Computed values

[r2SCAN+SOC] PtNi2Al3 (Pmmm), In at the Al position (next to 6 Al, 6 Ni and 2 Pt), 1/12 substitution (remark: doubtful: it includes the strain energy of another functional's geometry): substitutional energy = 1.45 eV
[r2SCAN+D3(BJ)-ATM] cubic antiperovskite Ca3GeO (Pm-3m), Ta at the Ca position, 1/24 substitution: substitutional energy = 3.96 eV